Computed values

compound, symmetry, functional, theoretical direct-gap volume deformation potential aV [eV], log-log slope of magnetic moment versus volume, incompressibility K [GPa], measured
cobalt(II) oxide, "R-3m, #166", r2SCAN+U, 1.41, 0.12, 194, "CoO (cubic, Fm-3m): bulk modulus = 185 GPa (polycrystal, 293 K)"